Computed values

Pb2HgS3 (Immm) by PET-OMat-S (machine-learned potential) (remark: without LO-TO splitting) => highest zone-center phonon frequency 214 cm⁻¹